With SevenNet-l3i5 (machine-learned potential), we obtain for the (100) surface of YScSi (space group I4/mmm) (4.2 Å film) a surface energy of 1.0 J/m². Calculations on the (11-20) surface of Nb2V2CN3 (space group P3m1) (5.8 Å film) with SevenNet-l3i5 (machine-learned potential) yield a surface energy of 2.1 J/m². Calculations on the (100) surface of SrCu₂AsSb (space group P4/nmm, no. 129) (film thickness 6.6 Å) with DFT-PBEsol yield a surface energy of 0.8 J/m². With BLYP, we obtain for the (001) surface of Sr-Au compound Sr₂Au (space group Pnnm, no. 58) (film thickness 11.2 Å) (remark: doubtful: it includes the strain energy of another functional's geometry) a surface energy of 0.4 J/m². With PBEsol+SOC, we obtain for the (100) surface of U-Fe-Sn compound U₂Fe₂Sn (space group P4/mbm, no. 127) (film thickness 7.2 Å) (remark: doubtful) a surface energy of 1.9 J/m². Calculations on the (010) surface of Rh-Cu-Al compound RhCu₅Al₆ (space group Cmmm, no. 65) (film thickness 18.9 Å) with PET-OMat-S (machine-learned potential) yield a surface energy of 1.0 J/m². Calculations on the (110) surface of Ba-Cu-Zn compound Ba₄CuZn (space group P4/mmm, no. 123) (film thickness 11.3 Å) with DFT (r2SCAN) yield a surface energy of 0.4 J/m². Calculations on the (11-20) surface of B4PAs2Sb (space group R3m) (5.1 Å film) with DFT-PBEsol yield a surface energy of 1.5 J/m². Calculations on the (101̄1) surface of Co-Zn-Sn compound Co₂ZnSn₄ (space group R3̄m, no. 166) (film thickness 3.6 Å) with DFT (r2SCAN) yield a surface energy of 0.9 J/m². Calculations on the (110) surface of Ta-Ni-Al compound TaNiAl₂ (space group P4/mmm, no. 123) (film thickness 8.0 Å) with r2SCAN+rVV10 yield a surface energy of 2.3 J/m². With PET-OMAD-S (machine-learned potential), we obtain for the (001) surface of titanium molybdenum carbide Ti₃MoC₃ (space group Cmcm, no. 63) (film thickness 4.3 Å) a surface energy of 2.1 J/m². Calculations on the (100) surface of YMnSiN (space group P4/nmm, no. 129) (film thickness 5.4 Å) with vdW-DF2 (remark: doubtful: it includes the strain energy of another functional's geometry) yield a surface energy of 1.6 J/m². Calculations on the (101) surface of Pt4GaSn (space group P4/mmm) (6.8 Å film) with MACE-MPA-0 (machine-learned potential) yield a surface energy of 0.9 J/m². With DFT (r2SCAN), we obtain for the (110) surface of barium strontium chloride Ba₂SrCl₆ (space group Immm, no. 71) (film thickness 8.2 Å) a surface energy of 0.2 J/m². Calculations on the (010) surface of yttrium tungsten nitride YWN₃ (space group Ama2, no. 40) (film thickness 21.7 Å) with DFT (r2SCAN) yield a surface energy of 1.1 J/m². Calculations on the (010) surface of double perovskite La₂CoMnO₆ (space group P2₁/c, no. 14) (film thickness 10.8 Å) with DFT-PBEsol yield a surface energy of 1.2 J/m². Calculations on the (112̄0) surface of Co-Pt-Ni compound CoPt₂Ni₃ (space group P3m1, no. 156) (film thickness 6.6 Å) with DFT-PBEsol yield a surface energy of 2.4 J/m². Calculations on the (010) surface of BaN6 (space group P21/m) (6.5 Å film) with MS1 (remark: doubtful: it includes the strain energy of another functional's geometry) yield a surface energy of 0.3 J/m². With DFT (r2SCAN), we obtain for the (0001) surface of Bi₃Se₃O (space group P6₃/m, no. 176) (film thickness 15.1 Å) a surface energy of 0.2 J/m². With r2SCAN+SOC, we obtain for the (010) surface of Ti-Ta-Al compound Ti₂TaAl₃ (space group Cmmm, no. 65) (film thickness 17.8 Å) a surface energy of 1.7 J/m². Calculations on the (110) surface of La2PtN2 (space group I4/mmm) (10.5 Å film) with optB88-vdW (remark: doubtful: it includes the strain energy of another functional's geometry) yield a surface energy of 1.0 J/m². Calculations on the (001) surface of Ag-Cu compound Ag₄Cu₃ (space group C2/m, no. 12) (film thickness 22.6 Å) with vdW-DF-cx (remark: doubtful: it includes the strain energy of another functional's geometry) yield a surface energy of 1.4 J/m². Calculations on the (11-20) surface of CaVGe3 (space group P63/mmc) (9.2 Å film) with DFT-PBEsol yield a surface energy of 1.4 J/m². Calculations on the (001) surface of Ti-Rh compound Ti₂Rh (space group I4/mmm, no. 139) (film thickness 19.4 Å) with r2SCAN-L (remark: doubtful: it includes the strain energy of another functional's geometry) yield a surface energy of 2.7 J/m². Calculations on the (100) surface of Y-Pd compound Y₃Pd₂ (space group P4/mbm, no. 127) (film thickness 3.8 Å) with hybrid DFT (HSE06) (remark: doubtful: it includes the strain energy of another functional's geometry) yield a surface energy of 1.2 J/m². With DFT-PBEsol, we obtain for the (101) surface of Mg4AlSn (space group P4/mmm) (3.9 Å film) a surface energy of 0.6 J/m². With WC, we obtain for the (100) surface of potassium gold oxide KAuO₂ (space group Cmcm, no. 63) (film thickness 6.5 Å) (remark: doubtful: it includes the strain energy of another functional's geometry) a surface energy of 0.3 J/m². Calculations on the (100) surface of Fe-Pt-Ni compound Fe₃Pt₄Ni₂ (space group C2/m, no. 12) (film thickness 7.8 Å) with hybrid DFT (HSE06) (remark: doubtful: it includes the strain energy of another functional's geometry) yield a surface energy of 1.9 J/m². With DFT (r2SCAN), we obtain for the (100) surface of Rh2O3 (space group Pbcn) (14.5 Å film) a surface energy of 1.6 J/m². With DFT (r2SCAN), we obtain for the (112̄0) surface of Ta-W-Mo compound Ta₃W₃Mo (space group R3m, no. 160) (film thickness 4.5 Å) a surface energy of 3.0 J/m². With PET-OMAD-S (machine-learned potential), we obtain for the (112̄0) surface of potassium gold chloride KAuCl₂ (space group P6₃/mmc, no. 194) (film thickness 7.4 Å) a surface energy of 0.1 J/m². With DFT-PBEsol, we obtain for the (100) surface of Cd5S3Te2 (space group Imm2) (6.5 Å film) a surface energy of 0.4 J/m².